DFT results

A Ga atom (bonded to 5 O at 1.88 to 2.04 Å) in amorphous In-Ga-Zn oxide (In:Ga:Zn = 1:4:1) (defect-free, quenched sample 3) was studied in r2SCAN with semicore states (remark: such values missed their lab check; a learned potential made the glass), where its ⁷¹Ga C_Q equals -15.4 MHz.